{"compound": "ScHf3N2", "space_group": "P-3m1", "system": "neutral interstitial hydrogen atom, 36-atom cell", "method": "r2SCAN", "electronic DOS in a window of about ±0.4 eV centered on the Fermi energy [states/eV per atom]": 0.617}
{"compound": "GaAl2N2P", "space_group": "P3m1", "system": "lead atom occupying an aluminum lattice site (site 3 of 4), 1 in 16", "method": "PBEsol", "electronic DOS in a window of about ±0.4 eV centered on the Fermi energy [states/eV per atom]": 0.116}